DFT (PBEsol) predicts that tetragonal CaTaNO2 (#140) has a me* of 0.34 m_e. DFT-LDA gives Ga5PAs3Sb (Imm2) a me* of 0.03 m_e.